Within detailed balance with unit sticking on RPBE//rev-vdW-DF2, SiI₂ on Si-terminated tetragonal MoSi₂(112) (remark: the same calculation in rev-vdW-DF2 missed its lab check on binding energies; a pose with a barely broken bond is lower; some starts fell apart, so it may be short-lived) is found to have a base-10 logarithm of the desorption rate constant in s⁻¹ at 200 °C of 2.7, a base-10 logarithm of the desorption rate constant in s⁻¹ at 300 °C of 5.2 and a base-10 logarithm of the desorption rate constant in s⁻¹ at 400 °C of 7.0. Within detailed balance with unit sticking on r2SCAN+rVV10//rev-vdW-DF2, MoO2F adsorbed on Mo(321) (remark: the same calculation in rev-vdW-DF2 missed its lab check on binding energies) is found to have a base-10 logarithm of the desorption rate constant in s⁻¹ at 200 °C of -51.5, a base-10 logarithm of the desorption rate constant in s⁻¹ at 300 °C of -39.2 and a base-10 logarithm of the desorption rate constant in s⁻¹ at 400 °C of -30.7. bromine adatom on the silicon-terminated TaSi₂(101̄2) surface was studied in detailed balance with unit sticking on rev-vdW-DF2 (remark: this method missed its lab check on binding energies), where its base-10 logarithm of the desorption rate constant in s⁻¹ at 200 °C equals -19.0, its base-10 logarithm of the desorption rate constant in s⁻¹ at 300 °C equals -13.2 and its base-10 logarithm of the desorption rate constant in s⁻¹ at 400 °C equals -9.2. Within detailed balance with unit sticking on RPBE//rev-vdW-DF2, RhCp(CO)2 adsorbed on Rh(111) (remark: the same calculation in rev-vdW-DF2 missed its lab check on binding energies) is found to have a base-10 logarithm of the desorption rate constant in s⁻¹ at 200 °C of 3.6, a base-10 logarithm of the desorption rate constant in s⁻¹ at 300 °C of 6.1 and a base-10 logarithm of the desorption rate constant in s⁻¹ at 400 °C of 7.8. Within detailed balance with unit sticking on optB88-vdW//rev-vdW-DF2, CH₃C(CH₂)CH₃ on Ru(101̄1) (remark: the same calculation in rev-vdW-DF2 missed its lab check on binding energies) is found to have a base-10 logarithm of the desorption rate constant in s⁻¹ at 200 °C of 1.6, a base-10 logarithm of the desorption rate constant in s⁻¹ at 300 °C of 4.3 and a base-10 logarithm of the desorption rate constant in s⁻¹ at 400 °C of 6.2. Within detailed balance with unit sticking on r2SCAN+rVV10//rev-vdW-DF2, IrO₃ on Ir(111) (remark: the same calculation in rev-vdW-DF2 missed its lab check on binding energies) is found to have a base-10 logarithm of the desorption rate constant in s⁻¹ at 200 °C of -19.6, a base-10 logarithm of the desorption rate constant in s⁻¹ at 300 °C of -13.1 and a base-10 logarithm of the desorption rate constant in s⁻¹ at 400 °C of -8.6. Within detailed balance with unit sticking on r2SCAN+rVV10//rev-vdW-DF2, CF₂CCHCCF* on Al-terminated θ-CuAl₂(001) (remark: the same calculation in rev-vdW-DF2 missed its lab check on binding energies) is found to have a base-10 logarithm of the desorption rate constant in s⁻¹ at 200 °C of -30.5, a base-10 logarithm of the desorption rate constant in s⁻¹ at 300 °C of -21.7 and a base-10 logarithm of the desorption rate constant in s⁻¹ at 400 °C of -15.6. atomic Cl adsorbed on Ni/Si-terminated NiSi(010) (axes b < a < c) was studied in detailed balance with unit sticking on rev-vdW-DF2 (remark: this method missed its lab check on binding energies), where its base-10 logarithm of the desorption rate constant in s⁻¹ at 200 °C equals -23.9, its base-10 logarithm of the desorption rate constant in s⁻¹ at 300 °C equals -17.3 and its base-10 logarithm of the desorption rate constant in s⁻¹ at 400 °C equals -12.7. adsorbed O₂ on Co/Si-terminated CoSi₂(110) was studied in detailed balance with unit sticking on optB88-vdW//rev-vdW-DF2 (remark: the same calculation in rev-vdW-DF2 missed its lab check on binding energies), where its base-10 logarithm of the desorption rate constant in s⁻¹ at 200 °C equals -16.9, its base-10 logarithm of the desorption rate constant in s⁻¹ at 300 °C equals -11.1 and its base-10 logarithm of the desorption rate constant in s⁻¹ at 400 °C equals -7.1. Within detailed balance with unit sticking on optB88-vdW//rev-vdW-DF2, SiBr2Cl2 adsorbed on Si-terminated tetragonal WSi2(112) (remark: the same calculation in rev-vdW-DF2 missed its lab check on binding energies) is found to have a base-10 logarithm of the desorption rate constant in s⁻¹ at 200 °C of 11.2, a base-10 logarithm of the desorption rate constant in s⁻¹ at 300 °C of 12.1 and a base-10 logarithm of the desorption rate constant in s⁻¹ at 400 °C of 12.7. Within detailed balance with unit sticking on RPBE//rev-vdW-DF2, atomic Br adsorbed on Si-terminated TiSi(210) (axes b < c < a) (remark: the same calculation in rev-vdW-DF2 missed its lab check on binding energies) is found to have a base-10 logarithm of the desorption rate constant in s⁻¹ at 200 °C of -15.3, a base-10 logarithm of the desorption rate constant in s⁻¹ at 300 °C of -10.2 and a base-10 logarithm of the desorption rate constant in s⁻¹ at 400 °C of -6.6. Within detailed balance with unit sticking on r2SCAN+rVV10//rev-vdW-DF2, Ti(CH₃)Cl₃ adsorbed on C54-TiSi₂(111) with Si termination (remark: the same calculation in rev-vdW-DF2 missed its lab check on binding energies; some starts fell apart, so it may be short-lived) is found to have a base-10 logarithm of the desorption rate constant in s⁻¹ at 200 °C of 7.3, a base-10 logarithm of the desorption rate constant in s⁻¹ at 300 °C of 9.1 and a base-10 logarithm of the desorption rate constant in s⁻¹ at 400 °C of 10.3. adsorbed CH₃CH₂CH₃ on Al-terminated Al₃Ti(110) was studied in detailed balance with unit sticking on optB88-vdW//rev-vdW-DF2 (remark: the same calculation in rev-vdW-DF2 missed its lab check on binding energies), where its base-10 logarithm of the desorption rate constant in s⁻¹ at 200 °C equals 11.7, its base-10 logarithm of the desorption rate constant in s⁻¹ at 300 °C equals 12.2 and its base-10 logarithm of the desorption rate constant in s⁻¹ at 400 °C equals 12.4. W(CH3)6 adsorbed on W(110) was studied in detailed balance with unit sticking on r2SCAN+rVV10//rev-vdW-DF2 (remark: the same calculation in rev-vdW-DF2 missed its lab check on binding energies), where its base-10 logarithm of the desorption rate constant in s⁻¹ at 200 °C equals 5.2, its base-10 logarithm of the desorption rate constant in s⁻¹ at 300 °C equals 7.1 and its base-10 logarithm of the desorption rate constant in s⁻¹ at 400 °C equals 8.4.